DFT results

Compound & Case & Functional & Remark & Quadrupole coupling constant C_Q of ¹¹⁵In [MHz] \\
\hline
low-density amorphous InGaZnO$_4$ (5.24 g/cm³) & In atom (bonded to 5 O; 2.56 Å from the defect) at interstitial H (charge +1; as a hydroxyl; nearest metals In at 2.6 Å, Zn at 2.6 Å, Ga at 2.7 Å, In at 2.8 Å and Zn at 2.8 Å) & HSE06 on r2SCAN geometries & such values missed their lab check, which had only other elements; a learned potential made the glass & -214 \\